Q: What does GGA-PBEsol give for tetragonal Al11Ta2Ti3 in P4mm (+2.4% uniaxial strain along [100])?
A: The volume per atom is 16 Å³ per atom.

Q: What does GFN1-xTB (tight binding) give for cubic Ni3CoSi8 in Pm-3m (-0.5% biaxial strain in the (111) plane)?
A: The volume per atom is 14 Å³ per atom.